DFT results

| compound | space group | system | theory | remark | result |
|---|---|---|---|---|---|
| La6SbBi5 (010) | #12 | 13.9 Å thin film | r2SCAN+D4 | - | electronic DOS in a window of about ±0.2 eV centered on the Fermi energy 0.186 states/eV per atom |
| TiW3N4 | Imm2 | (100) surface, 5.7 Å film | r2SCAN+D3(BJ) | - | electronic DOS in a window of about ±0.2 eV centered on the Fermi energy 0.616 states/eV per atom |
| TiPtAuCu (100) | #119 | 9.7 Å thin film | r2SCAN+SOC | - | electronic DOS in a window of about ±0.2 eV centered on the Fermi energy 0.689 states/eV per atom |
| TaNb2Si2 | #127 | - | r2SCAN | - | electronic DOS in a window of about ±0.2 eV centered on the Fermi energy 0.559 states/eV per atom |
| Hf3Se2 | I4/mmm | sheet, 2 layers | rVV10 | - | electronic DOS in a window of about ±0.2 eV centered on the Fermi energy 0.319 states/eV per atom |
| FeCo3Ni2 | #156 | - | HSE06 | - | electronic DOS in a window of about ±0.2 eV centered on the Fermi energy 0.367 states/eV per atom; spin polarization ratio near the Fermi energy -47.40 %; highest spin moment of any atom 3.095 μB |
| Sc4PtIn3 (110) | #123 | 9.1 Å thin film | r2SCAN | doubtful | electronic DOS in a window of about ±0.2 eV centered on the Fermi energy 0.559 states/eV per atom |
| Ta5Co (100) | #12 | 9.6 Å thin film | HSE12s | doubtful: the cells may be in different spin or electronic states, so their differences needn't come from the stated change | electronic DOS in a window of about ±0.2 eV centered on the Fermi energy 0.632 states/eV per atom |